With DD-RSH-CAM with spin-orbit coupling, we obtain for Mg2CdZn2Se5 (Imm2, #44) a theoretical minimum direct energy gap less the fundamental gap with the dielectric-dependent range-separated hybrid DD-RSH-CAM of 0.00 eV.